Compound  Case  Functional  Remark  Result
reaction NiCp2* → Ni(Cp)* + (Cp)* on Ni/Si-terminated NiSi(111) precovered with 3.9 I per nm²  in-plane cell area 1.54 nm²  RPBE//rev-vdW-DF2  the layer rearranges into a higher form than its reference, and a lower one may exist; DFT didn't follow the whole path; the reactant is unbound in this method, so this means little  activation energy from the adsorbed reactant 1.82 eV
HCOOH* → HCOO* + H* on Ir(111) with 2.5 Me-amd per nm²  1.61 nm² cell, Me-amd: N,N'-dimethylacetamidinate  rev-vdW-DF2  this method missed its lab check on clean surfaces' barriers; the barrier may be too high, as the path starts above the reactants' lowest state  activation energy from the adsorbed reactant 0.39 eV; reverse activation barrier from the separately adsorbed products 0.87 eV
the reaction RhCl(CO)2* → RhCl(CO)* + CO* on Al/Rh-terminated RhAl(110) precovered with 5.9 Cl per nm²  1.01 nm² cell  r²SCAN+rVV10//rev-vdW-DF2  the same calculation in rev-vdW-DF2 missed its lab check on clean surfaces' barriers; an adsorbed state may be short-lived  activation energy from the adsorbed reactant 0.65 eV
the reaction HCl* → Cl* + H* on Si-terminated TaSi2(10-12) precovered with 5.9 Si per nm²  1.53 nm² cell  r²SCAN+rVV10//rev-vdW-DF2  the same calculation in rev-vdW-DF2 missed its lab check on clean surfaces' barriers; the search may have missed a lower arrangement of the layer  activation energy from the adsorbed reactant 0.12 eV; reverse activation barrier from the separately adsorbed products 1.52 eV; transition-state energy relative to the gas-phase reactant -0.16 eV; change in apparent activation energy relative to the clean surface, both measured from the gas phase 0.00 eV
reaction Ru(PhEt)(chd)* → Ru(PhEt)* + chd* on Ru(10-15) precovered with 1.2 PhEt per nm²  1.69 nm² cell, PhEt: ethylbenzene, chd: 1,3-cyclohexadiene  r²SCAN+rVV10//rev-vdW-DF2  the same calculation in rev-vdW-DF2 missed its lab check on clean surfaces' barriers; an adsorbate's ring lies on the surface, and has nearly left its metal; close to its periodic image, so may depend on the cell's size  activation energy from the adsorbed reactant 0.47 eV
reaction Rh(C2H4)2(acac)* → Rh(C2H4)(acac)* + C2H4* on Rh(211) precovered with 11.2 B per nm²  1.78 nm² cell, acac: acetylacetonate  RPBE//rev-vdW-DF2  DFT didn't follow the whole path; the top lies below the separated reactants or products  activation energy from the adsorbed reactant -0.36 eV; transition-state energy relative to the gas-phase reactant -0.26 eV
MoCl4* → MoCl3* + Cl* on the Mo/Si-terminated (110) surface of tetragonal MoSi2  -  rev-vdW-DF2  this method missed its lab check  activation energy from the adsorbed reactant 0.67 eV; transition-state energy relative to the gas-phase reactant -4.41 eV
the reaction Mo((CH3)3CN)2(N(CH3)2)2* → Mo(CH3C(CH2)(CH3)N)((CH3)3CN)(N(CH3)2)2* + H* on Mo(321) precovered with 5.4 Si per nm²  1.67 nm² cell  rev-vdW-DF2  this method missed its lab check on clean surfaces' barriers  activation energy from the adsorbed reactant 0.69 eV; transition-state energy relative to the gas-phase reactant -2.21 eV
loss of one F atom from adsorbed CH3F to the surface, forming CH3* and F*, on Al-terminated NiAl(100)  -  RPBE//rev-vdW-DF2  a structure isn't fully relaxed; the program warned about an electronic state  activation energy from the adsorbed reactant 0.26 eV; transition-state energy relative to the gas-phase reactant 0.26 eV
reaction Co(Me-amd)2* → Co(CH3NC(CH3)NCH2)(Me-amd)* + H* on Co/Si-terminated CoSi(100) precovered with 3.8 I per nm²  1.56 nm² cell, Me-amd: N,N'-dimethylacetamidinate  optB88-vdW//rev-vdW-DF2  the same calculation in rev-vdW-DF2 missed its lab check on clean surfaces' barriers; the barrier may be far too high, as the path may not begin at the reactant's lowest pose; the search may have missed a lower arrangement of the layer  activation energy from the adsorbed reactant 2.24 eV
the reaction Ru(tmm)(CO)3* → Ru(CO)3* + tmm* on Al/Ru-terminated RuAl(110)  tmm: trimethylenemethane  r²SCAN+rVV10//rev-vdW-DF2  the same calculation in rev-vdW-DF2 missed its lab check; a pose with a barely broken bond is lower; DFT didn't follow the whole path; the slab's lower magnetic state isn't used  activation energy from the adsorbed reactant 0.12 eV
the reaction Al(CH3)2Cl* → Al(CH3)2* + Cl* on Al-terminated Ni2Al3(10-11)  -  rev-vdW-DF2  this method missed its lab check  activation energy from the adsorbed reactant 0.26 eV; transition-state energy relative to the gas-phase reactant -1.45 eV
dissociation of adsorbed SiH3N(CH3)2 into SiH2N(CH3)2* and H* on Si-terminated CoSi2(111) bearing 1.8 PF3 per nm²  in-plane cell area 1.12 nm²  rev-vdW-DF2  this method missed its lab check on clean surfaces' barriers  activation energy from the adsorbed reactant 0.46 eV
reaction Al(Me-amd)Cl2* → AlCl2* + Me-amd* on Al/Cu-terminated θ-CuAl2(101)  Me-amd: N,N'-dimethylacetamidinate  r²SCAN+rVV10//rev-vdW-DF2  the same calculation in rev-vdW-DF2 missed its lab check; the top lies below the separated reactants or products  activation energy from the adsorbed reactant 0.31 eV; transition-state energy relative to the gas-phase reactant -1.49 eV
reaction H2* → 2 H* on Al/Co-terminated CoAl(110) precovered with 7.7 Cl per nm²  in-plane cell area 0.91 nm²  RPBE//rev-vdW-DF2  it may split as it lands; the program warned about an electronic state  activation energy from the adsorbed reactant 1.41 eV
reaction SiH3CH3* → CH3* + SiH3* on Si-terminated C54-TiSi2(111) precovered with 17.6 Ti per nm²  in-plane cell area 1.36 nm²  rev-vdW-DF2  this method missed its lab check on clean surfaces' barriers; the program warned about an electronic state; an adsorbed state may be short-lived; it may split as it lands; the barrier may be far too high, as the path may not begin at the reactant's lowest pose; the path may rise further; only an estimate, as no saddle converged; further bonds break past the saddle  activation energy from the adsorbed reactant 1.73 eV